## isolated system of one neutral neon atom and one neutral technetium atom, lowest electronic state found, relative to the separated-atom limit
scalar-relativistic Hartree-Fock results
remark: not checked against measurements
interaction energy at a separation of 0.5 Å: 870.4 eV
interaction energy at a separation of 0.6 Å: 474.8 eV
interaction energy at a separation of 0.7 Å: 270.4 eV
interaction energy at a separation of 0.8 Å: 164.7 eV
interaction energy at a separation of 0.9 Å: 106.9 eV
interaction energy at a separation of 1 Å: 72.07 eV

## α-GaN, N-N pair (N_i–N_i), charge +2, Cs symmetry, local vibrational mode: the 3rd highest of 8 found about its light atoms, mainly a stretch of N-N
PBEsol at r2SCAN's lattice results
remark: the defect has a further local mode, which wasn't calculated
vibrational frequency in the harmonic approximation: 1143 1/cm

## first transition state in the aqueous cleavage of the Si-H bond of SiH(SiH3)2-H (a cluster model of silicon) by F⁻, 1 further explicit water, etchant at 1 mol/L, associative path; at this point: Si-F forms
B3LYP-D4/C-PCM results
Si-H bond distance (bond to the leaving group): 1.486 Å
absolute value of the imaginary frequency: 97 1/cm
Si···F distance for the bond being formed: 2.220 Å
bond angle between the attacking and departing groups: 82 °

## gas-phase reaction TiCl3(StBu) → TiCl3 + StBu
a collision-limit estimate on ωB97M-V//PBE0-D3(BJ) results
remark: not checked against measurements; unsure, as CCSD(T) disagrees
log₁₀ of the upper-bound high-pressure-limit rate coefficient in s⁻¹ at 200 °C: -7.4
log₁₀ of the upper-bound high-pressure-limit rate coefficient in s⁻¹ at 300 °C: -2.7
log₁₀ of the upper-bound high-pressure-limit rate coefficient in s⁻¹ at 400 °C: 0.5

## bare W(110), reaction MoOCl4 → MoOCl3* + Cl* at a full inhibitor layer of aniline (bound by aniline → C6H6N* + ½ H2; 2.0 per nm²), 1.48 nm² cell
optB88-vdW//r2SCAN+rVV10 results
remark: not checked against measurements
apparent activation energy relative to the separated reactants: -4.45 eV
reaction barrier from the adsorbed state: 0.69 eV
ΔE_rxn (separated reactants → adsorbed products): -4.74 eV

## the gas-phase reaction Pd(CO)3 → Pd(CO)2 + CO
a collision-limit estimate on CCSD(T)//PBE0-D3(BJ) results
remark: not checked against measurements
log₁₀ of the upper-bound high-pressure-limit rate coefficient in s⁻¹ at 200 °C: 10.3
log₁₀ of the upper-bound high-pressure-limit rate coefficient in s⁻¹ at 300 °C: 11.6
log₁₀ of the upper-bound high-pressure-limit rate coefficient in s⁻¹ at 400 °C: 12.4

## gas-phase dissociative ionization e⁻ + Mo(NtBu)Br2 → MoBr2 + NtBu⁺ (rearranged) + 2 e⁻
PBE0-D3(BJ)//ωB97X-D3(BJ) results
remark: not checked against measurements
0 K thermochemical threshold energy: 10.71 eV

## gas-phase dissociative ionization e⁻ + MeOH → OCH3 + H⁺ + 2 e⁻, parent molecule: methanol
B2GP-PLYP-D3(BJ)//ωB97X-D3(BJ) results
remark: this method's mean absolute error is over its lab check's limit
0 K thermochemical threshold energy: 17.90 eV

## layered hexagonal phase of AlN containing calcium at 4.17% and tantalum at 2.08% of the cation sites, constrained to stay flat, cell and ions relaxed to zero stress, single Al45Ca2TaN48 SQS cell
PBEsol results
remark: not checked against measurements
unit-cell edge length a: 3.337 Å
c-axis lattice parameter: 4.187 Å

## the gas-phase reaction Ga(dmap) → Ga + dmap, dmap: 1-dimethylamino-2-propoxo
CCSD(T)//PBE0-D3(BJ) results
remark: not checked against measurements
bond-breaking enthalpy at 298 K: 443.9 kJ mol⁻¹

## P42/nmc-phase ZrO2 whose cation sites are 12.5% Ga and whose anion sites are 6.25% F, cell and ions relaxed to zero stress, single Zr28Ga4O60F4 SQS cell
r2SCAN+rVV10 results
remark: this method missed its lab check; the tetragonal cell is distorted, and is tetragonal only on average
direction-averaged clamped-strain static permittivity: 33.2
smallest principal component of the clamped static dielectric tensor: 18.4
second-largest principal static permittivity at constant strain: 40.1
maximum principal value of the clamped static dielectric tensor (constant strain): 41.3

## Mn(CO)3⁺ formation from gas-phase MnBr(CO)3 (e⁻ + MnBr(CO)3 → Mn(CO)3⁺ + Br + 2e⁻)
PBE0-D3(BJ)//ωB97X-D3(BJ) results
remark: not checked against measurements
0 K thermochemical threshold energy: 10.05 eV